Computed values

In experiments on MnO (Fm-3m), the density is 5.46 g/cm³ (298 K).
Task: estimate the HSE06 result for tetragonal manganese(II) oxide (space group I4̄m2).
Answer: theoretical smallest direct band-gap energy Eg,dir 1.93 eV, volumetric mass density 4.50 g/cm³ and energy above the lowest-energy combination of other phases -105 meV/atom

Task: estimate the r²SCAN result for orthorhombic In₆B (space group Imm2).
Answer: magnetic moment 0.00 μB per atom

Q: What does r²SCAN give for Ac2Fe3Si4 (space group Cmcm)?
A: The magnetic moment is 0.00 μB per atom.

Task: estimate the r²SCAN result for trigonal AlHfC (space group P3).
Answer: atomic volume 14.0 Å³ per atom